Calculated properties

| formula | space group | theory | calculated bandgap [eV] |
|---|---|---|---|
| Cu3SF | P1, triclinic | r2SCAN+rVV10 | 0.00 |